Simulation summary

SrMgZn (P4/nmm, no. 129); r²SCAN; softest optical mode frequency at q = 0 (negative if unstable) 82.13 cm⁻¹
LiAgGa2S4 (I-42m, no. 121), ε_biax = -1.2% in the (001) plane; HISS; softest optical mode frequency at q = 0 (negative if unstable) 65.96 cm⁻¹
NbRh (P4/mmm), -0.8% biaxial strain in the (100) plane; DFT-LDA; softest optical mode frequency at q = 0 (negative if unstable) 166.6 cm⁻¹
Ti2ZrS3Se3 (P3m1, no. 156), under an applied pressure of 2 GPa; r2SCAN+D3(BJ); softest optical mode frequency at q = 0 (negative if unstable) 31.55 cm⁻¹